First-principles data

At the DFT-r2SCAN level, Ru vacancy hopping in ruthenium monosilicide (space group Pm-3m) (matrix self-diffusion) shows a defect relaxation volume in the ground state of -5.9 Å^3 and a transition-state relaxation volume of 2.8 Å^3.

At the DFT-HSE06 level, a complex of In incorporated on the Zn sublattice and Ag incorporated on the Zn sublattice in B4 zinc oxide (lowest-energy configuration for each charge state) (remark: not checked against measurements) shows a relaxation volume of the defect with charge 0 of 14.9 Å^3, a rate of change of formation energy with (001) in-plane biaxial tensile strain at charge 0 of -160 meV/%, a dE_f/dε for uniaxial stress ∥ [100] (ε > 0 in tension, q = 0, min. over orientations) of -47 meV/% and a dE_f/dε for uniaxial stress ∥ [100] (ε > 0 in tension, q = 0, max. over orientations) of -44 meV/%.